Simulation summary

c-In2O3, substitutional gallium impurity at the indium site adjacent to a substitutional carbon impurity at the oxygen site, charge +3, spin 1/2, on the In site with 6 O at a mean 2.19 Å, about C1 symmetry, nucleus: In with 5 O at 2.06 to 2.17 Å, 3.53 Å from the atom with the most spin | HSE06 (remark: probably depends on the cell's size; the isotropic part lacks core polarization) | isotropic hyperfine coupling constant a_iso for ¹¹⁵In 608 MHz | axial hyperfine parameter b for indium-115 (with A∥ = a + 2b) 6.80 MHz